Simulation summary

With optB86b-vdW, we obtain for WF₃ in C2/m a calculated VBM–CBM gap of 0.52 eV.
Calculations on Zn₃SeTe₂ in P3m1 with GGA-PBEsol (remark: doubtful) yield an average electronic part of the relative permittivity of 8.798, an orientation-averaged phonon thermal conductivity at room temperature of 10.42 W m-1 K-1, a κ_ph(300 K) perpendicular to the c axis of 10.47 W m-1 K-1, a κ_L along the c axis at room temperature of 10.31 W m-1 K-1, an orientation-averaged phonon thermal conductivity at room temperature for isotopically pure material of 10.80 W m-1 K-1 and a mean long-wavelength refractive index of 2.966.